Computed values

formula	system	method	remark	log10 of the uptake rate ratio of Mo(110) to ZrO2 at 150 °C	log10 of the uptake rate ratio of Mo(110) to ZrO2 at 250 °C	log10 of the uptake rate ratio of Mo(110) to ZrO2 at 350 °C
bare Mo(110) surface against a hydroxylated ZrO2(-111) surface of the monoclinic phase, with 4.5 bridging OH per nm²	initial uptake of bis(cyclopentadienyl)dihydridomolybdenum with no inhibitor, gas-phase precursor at a pressure of 10 Pa	transition-state theory on optB88-vdW//r2SCAN+rVV10 (no better than guessing on published processes)	r2SCAN+rVV10 missed its lab check on sticking probabilities; first steps on ideal surfaces, not a film's selectivity; this approach missed its lab check on selectivity; uptake on Mo(110) may be too high	9.9	9.0	8.3